Calculated properties

- tetragonal CaCdSi2O6 in P4/mmm, SL with (m, n) = (1, 1): MS2 calculated E_gap 2.87 eV
- tetragonal ordered Hf0.5Zr0.5NiSi2 in P4mm: PBEsol+DMFT largest long-lived d-shell local moment in the paramagnetic state 0.087 Bohr magnetons, largest instantaneous d-shell magnetic moment 0.992 Bohr magnetons, mass enhancement m*/m 1.144